First-principles data

## non-crystalline In-Zn oxide of metal composition In:Zn = 5:1, H atom (neighbours In at 1.80 Å (which has 5 O), In at 2.00 Å (5 O); nearest O at 2.44 and 2.53 Å) at an O vacancy holding two H (charge 0; as two H on metals; the missing O was bonded to 3 In; nearest metals In at 2.0 Å, In at 2.3 Å, In at 2.5 Å, Zn at 2.9 Å and In at 3.4 Å)
r2SCAN results
remark: such values missed their lab check, which had only other elements; a learned potential made the glass
²H NMR quadrupolar coupling parameter C_Q: 0.071 MHz
η (EFG): 0.09

## amorphous In-Ga-Zn oxide (In:Ga:Zn = 3:2:1), H atom (of a hydroxyl; nearest O at 0.982 and 1.95 Å; its O has In at 2.11 Å (which has 5 O), Ga at 2.15 Å (5 O), In at 2.33 Å (6 O)) at interstitial H (charge -1; as a hydroxyl; nearest metals Ga at 2.4 Å, Ga at 2.5 Å, In at 2.6 Å, In at 2.9 Å and Ga at 3.3 Å)
r2SCAN results
remark: such values missed their lab check, which had only other elements; a learned potential made the glass; metals trap two of the electrons, and in HSE06 such forms are almost never as stable as charge +1
²H NMR quadrupolar coupling parameter C_Q: 0.242 MHz
η (EFG): 0.03